formula; symmetry; method; energy per atom referenced to the Imm2 structure [meV atom⁻¹]
SnS; P63mc; DFT (r2SCAN); 160.8